## Ba3Tm2Lu2O9 (space group R3)
DFT-HSE06 results
remark: 4f levels left out
computed band-gap energy: 5.08 eV

## W$_3$N$_2$ (space group #166)
DFT-r2SCAN results
atomic volume: 11.3 Å³/atom

## (010) CsVN$_2$ surface (space group #15)
DFT-r2SCAN results
ionization potential: 3.50 eV

## TlPbZrTaO$_6$ (space group #31)
DFT-HSE06 results
ΔH$_f$: -2.41 eV/atom

## clinosafflorite (CoAs$_2$), (001) face, spin-unpolarized
DFT-r2SCAN results
specific surface energy: 1.16 J m-2

## inverse trirutile Cr$_2$WO$_6$
HSE06, on the structure from r2SCAN+U results
ion-clamped dielectric constant from the HSE06 hybrid functional: 5.64

## (01$\bar{1}$2) ZnPdO$_3$ surface (space group #161)
r2SCAN+rVV10 results
remark: may be polar
specific surface energy: 1.65 J m-2

## BaSO4 (space group Pnma)
DFT-r2SCAN results
computed minimum vertical gap between the valence and conduction bands: 7.07 eV